Computed values

A Se substitutional on As (8-fold site) in As3Cd4K (space group R-3m) (1 out of 12) was studied in r2SCAN meta-GGA, where its substitution energy equals -0.29 eV.
A Cr substitutional on Sb in enargite-type Cu3S4Sb (1 out of 4) was studied in SevenNet-0 (machine-learned potential), where its substitution energy equals -0.99 eV.
Within DFT-LDA, a Cd substitutional on Au (next to 7 Ag, 3 Au and 2 Sn) in Ag5Au5Sn2 (space group C2/m) (1 out of 15) (remark: doubtful: it includes the strain energy of another functional's geometry) is found to have a substitution energy of -0.08 eV.
Within MS0, a Sb substitutional on Te (4-fold site) in ClInK6Te4 (space group P6_3mc) (1 out of 8) (remark: doubtful: it includes the strain energy of another functional's geometry) is found to have a substitution energy of 2.32 eV.
Within r²SCAN-L, Mo substituting for Ti in L12 TiPt3 (space group Pm-3m) (1 in 8) (remark: doubtful: it includes the strain energy of another functional's geometry) is found to have a substitution energy of 3.05 eV.
In substituting for Zn (4-fold site) in Ba2MgZn3Si4 (space group P-4m2) (1 in 12) was studied in r2SCAN meta-GGA, where its substitution energy equals -0.27 eV.
Within MACE-MPA-0 (machine-learned potential), a Mg substitutional on Si in B2Fe5Si (space group I4/mcm) (1 out of 4) is found to have a substitution energy of 2.72 eV.
Within PET-OMat-S (machine-learned potential), Cl substituting for Te (site 1 of 3) in Y3GeTe2 (space group C2/m) (1 in 12) is found to have a substitution energy of -0.07 eV.
Within GGA-PBEsol, a Li substitutional on Ti in titanium monosulfide (space group P6_3/mmc) (1 out of 18) is found to have a substitution energy of 0.83 eV.
Within HSE06 hybrid DFT, a S substitutional on O in AsOY (space group Cm) (1 out of 10) (remark: doubtful: it includes the strain energy of another functional's geometry) is found to have a substitution energy of 4.36 eV.
A Ru substitutional on Bi in skippenite (Bi2Se2Te) (space group R-3m) (1 out of 14) was studied in BEEF-vdW (remark: doubtful: it includes the strain energy of another functional's geometry), where its substitution energy equals 1.52 eV.
Al substituting for Sn (7-fold site) in Ru3Sn7 (space group Im-3m) (1 in 28) was studied in PET-MAD-S 1.6+D3(BJ) (machine-learned potential), where its substitution energy equals -0.02 eV.
Within HSE06 hybrid DFT, Ge substituting for Sn in antiperovskite Ba3SnO (space group Pm-3m) (1 in 7) is found to have a substitution energy of 0.75 eV.
Hg substituting for In in Nb3In (space group Pm-3n) (1 in 8) was studied in HSE06 hybrid DFT (remark: doubtful: it includes the strain energy of another functional's geometry), where its substitution energy equals 0.50 eV.
An In substitutional on Si (site 2 of 2) in C5Si2TiW2 (space group R3m) (1 out of 8) was studied in HSE06 hybrid DFT, where its substitution energy equals 2.24 eV.
A Pt substitutional on Ir in Ca2IrRh3 (space group R-3m) (1 out of 4) was studied in mBEEF (remark: doubtful: it includes the strain energy of another functional's geometry), where its substitution energy equals -1.13 eV.
Co substituting for Pt in ZrPtIn (space group F-43m) (1 in 8) was studied in GGA-PBEsol, where its substitution energy equals 1.79 eV.
A Mo substitutional on Ga in 3R-silver gallium oxide (1 out of 7) was studied in HSE06 hybrid DFT (remark: doubtful: it includes the strain energy of another functional's geometry), where its substitution energy equals 0.98 eV.
Within r2SCAN meta-GGA, Cd substituting for Sr in Sr2CuO3 (space group Immm) (1 in 10) is found to have a substitution energy of 4.17 eV.
Ir substituting for Ge in Bi2Ge3O9 (space group P63/m) (1 in 6) was studied in GGA-PBEsol (remark: doubtful: two programs disagree under PBEsol), where its substitution energy equals 4.87 eV.
Within HSE06 hybrid DFT, a Pt substitutional on Ir in D019 Ir3W (1 out of 18) is found to have a substitution energy of 0.51 eV.
Within MACE-MPA-0 (machine-learned potential), a Co substitutional on Li in CsHgLiSe2 (space group I-4m2) (1 out of 5) is found to have a substitution energy of 2.93 eV.
An Ag substitutional on Li (next to 4 Li and 4 Ni) in InLi2Ni (space group F-43m) (1 out of 16) was studied in GGA-PBEsol, where its substitution energy equals 0.01 eV.
A Mn substitutional on Hf in HfMgPd2 (space group Fm-3m) (1 out of 8) was studied in r²SCAN+rVV10, where its substitution energy equals 0.59 eV.